First-principles data

When a Ge atom (bonded to 1 B at 2.08 Å, 2 Si at 2.38 to 2.40 Å and 1 Ge at 2.43 Å; bonded to the added B; 1.7 Å into the Si0.75Ge0.25 from the Si0.75Ge0.25/SiO2 interface at the channel's lower face) at a Si dangling bond (backed by two Ge and one O) with B in place of the Si (charge 0; 0.9 Å into the Si0.75Ge0.25 from the Si0.75Ge0.25/SiO2 interface at the channel's lower face) in a stack of HfO2/SiO2 gate stack on Si0.75Ge0.25(001) biaxially strained to Si is calculated with HSE06 ΔSCF (remark: atoms' shifts narrowly missed their lab check; one small model of the interface; the alloy is an ordered stand-in), the Ge 2p core-level shift relative to the mean binding energy inside defect-free Si0.75Ge0.25 is -0.12 eV.

When Nb_Si in zincblende SiGe (an ordered alloy, charge +1, atom: Ge with 3 Si at 2.47 Å and 1 Nb at 2.82 Å, 2.8 Å from the defect) is calculated with r2SCAN ΔSCF (remark: such values missed their lab check; one k-point can split like atoms by about 0.3 eV), the Ge 2p core-level shift relative to the perfect crystal is 0.06 eV, the initial-state contribution to the Ge 2p core-level shift relative to the perfect crystal is 0.12 eV and the final-state term of the Ge 2p CLS (referenced to the defect-free bulk) is -0.06 eV.

We ran PBEsol ΔSCF on HSE06 geometries on a Ge atom (bonded to 3 Si at 2.41 to 2.65 Å and 1 Ge at 2.45 Å; 2.1 Å from the defect's centre; 0.9 Å into the Si0.5Ge0.5 from the interface) at a Ge vacancy (charge -2; 2.1 Å into the Si0.5Ge0.5 from the interface) in a stack of coherent epitaxial Si0.5Ge0.5 film on Si(001) (remark: atoms' shifts narrowly missed their lab check; one small model of the interface) and found that its Ge 2p core-level shift relative to the mean binding energy inside defect-free Si0.5Ge0.5 is -0.74 eV, its initial-state (IS) core-level shift ΔE_IS of Ge 2p, with the mean binding energy inside the defect-free Si0.5Ge0.5 taken as zero is -0.66 eV and its ΔE_B(Ge 2p), final-state component, referred to the average line inside the Si0.5Ge0.5 in the defect-free structure is -0.08 eV.

When a Ge atom (bonded to 1 O at 1.84 Å and 3 Ge at 2.49 to 2.55 Å; 0.0 Å from the defect's centre; 0.3 Å into the Ge from the interface) at a Ge dangling bond (backed by three Ge) (charge +1; 0.3 Å into the Ge from the interface) in a stack of Al2O3 on Ge(001) is calculated with HSE06 ΔSCF (remark: atoms' shifts narrowly missed their lab check; one small model of the interface; includes a wider rearrangement of the stack), the Ge 2p binding energy shift with respect to the same atom without the defect is 1.21 eV.

When a Ge atom (bonded to 2 Si at 2.36 to 2.37 Å and 2 Ge at 2.39 to 2.42 Å; 2.7 Å from the defect's centre; 7.8 Å into the Si0.5Ge0.5 from the interface) at interstitial H (charge -1; 7.9 Å into the Si0.5Ge0.5 from the interface) in a stack of SiO2 on Si0.5Ge0.5(001) pseudomorphic to Si is calculated with HSE06 ΔSCF (remark: atoms' shifts narrowly missed their lab check; one small model of the interface; the alloy is an ordered stand-in), the Ge 2p binding energy shift with respect to the same atom without the defect is -0.49 eV.

When the H_i-Ge_Ga associate in β-Ga2O3 (charge 0, on the Ga site with 4 O at 1.84 to 1.87 Å, atom: Ge with 1 H at 1.57 Å and 4 O at 1.82 to 1.87 Å, part of the defect) is calculated with r2SCAN ΔSCF (remark: such values missed their lab check), the Ge 2p core-level binding energy shift relative to substitutional Ge on the Ga site in charge state +1 is -1.22 eV, the Ge 2p BE shift due to initial-state effects, relative to the Ge-on-Ga defect at q = +1 is -1.04 eV and the final-state contribution to the Ge 2p core-level shift relative to Ge on the Ga site in charge state +1 is -0.18 eV.

We ran r2SCAN ΔSCF on HSE06 geometries on a Ge atom (bonded to 4 O at 1.74 to 1.76 Å; 5.4 Å into the amorphous GeO2 from the interface) in a stack of GeO2 layer on the (001) surface of germanium (remark: atoms' shifts narrowly missed their lab check; one small model of the interface; includes this model's interface dipole) and found that its Ge 2p chemical shift from the average binding energy in the bulk-like region of the elemental Ge is 2.28 eV.

When the S_N-Ge_Al associate in AlN (charge -2, atom: Ge with 2 N at 2.01 to 2.46 Å, 1 S at 2.32 Å and 3 Al at 2.44 to 2.62 Å, part of the defect) is calculated with PBEsol ΔSCF on r2SCAN geometries (remark: such values missed their lab check), the Ge 2p core-level binding energy shift relative to substitutional Ge on the Al site in charge state +1 is -4.15 eV.